CsPdC2N2Br (space group I4/mmm), at 4 GPa by DFT-HSE06 → volume strain ε$_V$ -17.56 %
Mn5Fe2Pd7 (space group P4/mmm) by DFT-PBEsol (remark: not the ground state) → D$_{calc}$ 9.474 g/cm^3, ⟨d$_{NN}$⟩ 2.631 Å, a 3.151 Å, length of lattice vector c 19.98 Å, average distance from the Pd site to its first coordination shell 2.806 Å
CoZnNaH$_6$ (space group P312) by DFT-r2SCAN → bulk modulus B$_0$ 45 GPa
VMoMnGe (space group F-43m) by MACE-MPA-0 (machine-learned potential) (remark: not the ground state) → polycrystalline shear modulus in the Voigt-Reuss-Hill approximation 44.23 GPa, Hill Young's modulus E$_H$ 121.2 GPa, elastic stiffness coefficient c$_{11}$ 199.5 GPa, elastic stiffness coefficient c$_{12}$ 132.5 GPa, elastic stiffness coefficient c$_{44}$ 53.27 GPa, Voigt-Reuss-Hill Poisson ratio ν$_{VRH}$ 0.369